| Crystal | Symmetry | Case | Functional | Remark | Result |
|---|---|---|---|---|---|
| Ni2GeSi | P21/m | +0.8% biaxial strain in the (100) plane | r²SCAN | - | near-Fermi-level density of states (DOS, window half-width ≈ 0.2 eV) 0.278 states/eV per atom |
| WCrTe4 | P-6m2, No. 187 | - | revPBE | - | near-Fermi-level density of states (DOS, window half-width ≈ 0.2 eV) 0.370 states/eV per atom; spin polarization P close to the Fermi level 81.96 %; highest spin moment of any atom 2.262 μ_B |
| Ta4MoC5 | R-3m, No. 166 | biaxially strained by +1.5% in the (10-10) plane, cell otherwise fixed | BLYP | - | near-Fermi-level density of states (DOS, window half-width ≈ 0.2 eV) 0.380 states/eV per atom |
| HfN | P63/mmc | +1.2% uniaxial strain along [0001] | PW91 | - | near-Fermi-level density of states (DOS, window half-width ≈ 0.2 eV) 0.267 states/eV per atom |
| Ti2TaNbRu4 | P4/mmm, No. 123 | under uniaxial strain of -2% in the [110] direction | r2SCAN+rVV10 | - | near-Fermi-level density of states (DOS, window half-width ≈ 0.2 eV) 0.773 states/eV per atom |
| fcc ruthenium | - | - | PBE | - | near-Fermi-level density of states (DOS, window half-width ≈ 0.2 eV) 1.046 states/eV per atom; average Fermi velocity 7.030 10⁵ m/s |
| SrHfS6 | - | 2D sheet | r²SCAN | - | near-Fermi-level density of states (DOS, window half-width ≈ 0.2 eV) 0.275 states/eV per atom |
| MoFe2Al | Fm-3m, No. 225 | - | WC | not the ground state | near-Fermi-level density of states (DOS, window half-width ≈ 0.2 eV) 0.908 states/eV per atom; average Fermi velocity 1.803 10⁵ m/s; spin polarization P close to the Fermi level 83.97 %; highest spin moment of any atom 0.468 μ_B |
| Mg2Co3Ni3C2 | P4mm, No. 99 | - | LDA | - | near-Fermi-level density of states (DOS, window half-width ≈ 0.2 eV) 0.622 states/eV per atom; E − E(P-4m2 ordering) -5.993 meV atom⁻¹ |
| Ti3SnO4 | Imm2, No. 44 | - | PBEsol | - | near-Fermi-level density of states (DOS, window half-width ≈ 0.2 eV) 0.454 states/eV per atom |
| B2 NiGa | Pm-3m, No. 221 | biaxially strained by -3% in the (110) plane, cell otherwise fixed | PBE | - | near-Fermi-level density of states (DOS, window half-width ≈ 0.2 eV) 0.397 states/eV per atom; average Fermi velocity 7.631 10⁵ m/s |
| ordered Al0.25Ga0.75Bi | P-43m, No. 215 | - | PBEsol | doubtful | near-Fermi-level density of states (DOS, window half-width ≈ 0.2 eV) 0.072 states/eV per atom |